| Compound | Symmetry | Theory | net spin moment [μ_B/atom] |
|---|---|---|---|
| PbCe₂Cl₂ | #164 | r²SCAN+rVV10 | 0.00 |
| Fe6GaGe | P4/mmm | DFT-r2SCAN | 1.85 |
| NiHfCl₆ | #163 | r²SCAN+U+rVV10 | 0.00 |
| K2Au2PuTe4 | C2/m | r²SCAN+rVV10 | 0.00 |
| Y2MnPt3Ge4 | P-4m2 | DFT-r2SCAN | 0.00 |
| CsNiCr₂O₈ | #2 | r²SCAN+U | 0.08 |
| Cr2FeRhN | Pmm2 | DFT-r2SCAN | 0.00 |
| Ba5Sr | Cm | DFT-r2SCAN | 0.02 |